DFT results

1. ZrO2 (polar orthorhombic Pca2₁) doped with Sc on 6.25% of the cation sublattice and charge-balanced by vacancies on 1.56% of O sites, (001) film, 0% biaxial strain, Zr30Sc2O63 SQS cell, homogeneous polarization switching with polar and spacer layers interchanged: r²SCAN+rVV10 (remark: this method missed its lab check; real films switch at far lower fields) forward intrinsic coercive field (maximum-slope estimate from the switching path) 8.2 MV/cm, intrinsic coercive field from the maximum slope of the switching path, backward 7.0 MV/cm